Calculated properties

TiSi2C3 in Imm2
functional: BLYP
remark: doubtful
harmonic mean of the directional hole effective masses: 1.320 m₀

In3GaTeSe3 in Pm, nanosheet, number of layers: 2
functional: r2SCAN+D3(BJ)
harmonic mean of the directional hole effective masses: 3.061 m₀

SrCaPb4Sn2Te8 in I4/mmm
functional: PBEsol
harmonic mean of the directional hole effective masses: 0.129 m₀
mixing enthalpy with respect to P4/mmm SrPb2SnTe4 and P4/mmm CaPb2SnTe4: 0.683 meV/atom

BaSrSnTiO6 in F-43m
functional: PBEsol
remark: doubtful
harmonic mean of the directional hole effective masses: 1.086 m₀

BeIn2GeN4 in I-42m
functional: HSE06
harmonic mean of the directional hole effective masses: 0.385 m₀

SrCaMgAsSb in Cmc2_1
functional: LDA
harmonic mean of the directional hole effective masses: 0.508 m₀

Ag4Ga4Se7S in P1
functional: PBEsol
harmonic mean of the directional hole effective masses: 0.163 m₀
shear modulus (VRH average): 19.16 GPa
VRH-averaged elastic modulus E: 51.97 GPa
highest Gamma-point phonon wavenumber of the calculated cell: 336.3 cm-1
mixing enthalpy with respect to Pna21 AgGaS2 and Pna21 AgGaSe2: 0.947 meV/atom
Poisson's ratio (Hill): 0.356

LiZrPtGa in F-43m
functional: PBEsol
harmonic mean of the directional hole effective masses: 0.685 m₀
shear modulus (VRH average): 69.88 GPa
VRH-averaged elastic modulus E: 180.2 GPa
second-order elastic constant C11: 194.8 GPa
second-order elastic constant C12: 116.8 GPa

TiSiO4 in I4_1md
functional: LDA+U
harmonic mean of the directional hole effective masses: 1.490 m₀

CaMnF6 in C2/m
functional: vdW-DF-cx
remark: doubtful
harmonic mean of the directional hole effective masses: 6.475 m₀

BeZnS2 in Pna21
functional: r2SCAN+D3(BJ)
harmonic mean of the directional hole effective masses: 0.578 m₀

K2HfH6 in P-62m
functional: PBEsol
harmonic mean of the directional hole effective masses: 2.520 m₀
shear modulus (VRH average): 25.08 GPa
VRH-averaged elastic modulus E: 62.20 GPa
second-order elastic constant C11: 70.54 GPa
second-order elastic constant C12: 24.20 GPa
second-order elastic constant C13: 12.76 GPa

SnZnSSe in R3m, nanosheet, 1-layer slab
functional: LDA
harmonic mean of the directional hole effective masses: 1.940 m₀

Hf3ZrCl8 in Cm
functional: r2SCAN+D3(BJ)
remark: doubtful
harmonic mean of the directional hole effective masses: 0.608 m₀

AgBiOSe in P4/nmm
functional: r2SCAN
harmonic mean of the directional hole effective masses: 0.457 m₀

BiSeI in Pnma
functional: WC
harmonic mean of the directional hole effective masses: 1.088 m₀

BaTiP2O8 in P-3
functional: EV93
harmonic mean of the directional hole effective masses: 3.173 m₀

Ge2SnF8 in C2/m, sheet, 1 layer
functional: r2SCAN+rVV10+SOC
harmonic mean of the directional hole effective masses: 2.539 m₀

Cs6TaNbPo8 in P-43m
functional: PBEsol
harmonic mean of the directional hole effective masses: 0.857 m₀
mixing enthalpy with respect to I-43m Cs3TaPo4 and I-43m Cs3NbPo4: 0.021 meV/atom

Ga2BN3 in Amm2
functional: GLLB-SC
harmonic mean of the directional hole effective masses: 2.662 m₀

Ga8Te5S3 in Pm
functional: rev-vdW-DF2
harmonic mean of the directional hole effective masses: 0.210 m₀

HgTeCl in P-1, nanosheet, number of layers: 2
functional: LDA
harmonic mean of the directional hole effective masses: 0.303 m₀

orthorhombic HfMo2O8
functional: PBEsol
harmonic mean of the directional hole effective masses: 2.777 m₀

FrLiPo in P4/nmm
functional: PBEsol
harmonic mean of the directional hole effective masses: 0.574 m₀
shear modulus (VRH average): 8.48 GPa
VRH-averaged elastic modulus E: 21.48 GPa
second-order elastic constant C11: 28.97 GPa
second-order elastic constant C12: 7.70 GPa

Li2RaGeSe4 in I-42m
functional: PBEsol
harmonic mean of the directional hole effective masses: 0.748 m₀

Mg2Cd3STe4 in Cm
functional: r2SCAN
remark: doubtful
harmonic mean of the directional hole effective masses: 0.353 m₀

K4Si2As3P in Cm
functional: PBEsol+D3(BJ)
harmonic mean of the directional hole effective masses: 0.756 m₀
mixing enthalpy with respect to Ibam K2SiP2 and Ibam K2SiAs2: 1.014 meV/atom

Lu2O2Se in P6_3/mmc
functional: r2SCAN
harmonic mean of the directional hole effective masses: 0.673 m₀

Mo4S5Se2Te in Pm
functional: SCAN+rVV10
harmonic mean of the directional hole effective masses: 0.953 m₀

In6Al3GaP2As8 in C2
functional: PBEsol
harmonic mean of the directional hole effective masses: 0.083 m₀
mixing enthalpy with respect to Imm2 In3Al2PAs4 and Imm2 In3Ga2PAs4: -1.120 meV/atom

Mg5STe3Se in Cm
functional: PBEsol
harmonic mean of the directional hole effective masses: 0.560 m₀
mixing enthalpy with respect to Imm2 Mg5SSe4 and Imm2 Mg5STe4: 5.604 meV/atom

Pb2GeBr6 in P-31m
functional: LDA
harmonic mean of the directional hole effective masses: 0.928 m₀